DFT results

Calculations on a single Pb atom adsorbed on TiN(111) with a monolayer of NH in the positions the next N layer would occupy with r2SCAN+rVV10 (remark: an idealized termination) yield a shortest distance to an N atom at the most stable adsorption site of 2.27 Å, a Δz from the clean surface's topmost atom, at the most stable binding site of 0.63 Å, an atoms-in-molecules (AIM) charge at the lowest-energy site of 1.05 e and an adatom local spin magnetic moment, magnitude, by Hirshfeld analysis at the energetically most favourable site of 0.00 μ_B.